| crystal | space group | system | functional | remark | result |
|---|---|---|---|---|---|
| Mo (molybdenum) | Im-3m, no. 229 | (100) cleavage with Sc replacing Mo atoms at the fracture plane, 2.52 Sc per nm² or 1 per 4 primitive cells of the plane, neutral cell, cut between atomic planes 1.58 Å apart, with Sc on the relaxed surface after cleaving | DFT-r2SCAN | r2SCAN probably overstates the clean faces' magnetism | Bader charge of Sc 1.32 e; shortest Sc-Mo distance 2.886 Å; height of Sc above the outermost host atom 0.47 Å |
| one scandium atom on free-standing monolayer 1H-MoSe<sub>2</sub> with oxygen in place of one selenium of the upper face | - | where it lands from below | r²SCAN+rVV10 | - | Bader charge of Sc 1.40 e; Hirshfeld moment of Sc 0.83 μB; net spin moment 3 μB; shortest Sc-Se distance 2.48 Å; shortest Sc-Mo distance 3.04 Å |
| HfB<sub>2</sub> (hafnium diboride) | P6/mmm, no. 191 | Sc diffusion by exchange with a vacancy, on Hf's site, paired with a vacancy of Hf | DFT-r2SCAN | - | Bader charge of Sc (in the lowest state) 1.55 e; magnetic moment of Sc (in the lowest state) 0 μB; relaxation volume (in the lowest state) -2.9 Å³; shortest Sc-B distance (in the lowest state) 2.50 Å; shortest Sc-Hf distance (in the lowest state) 3.13 Å |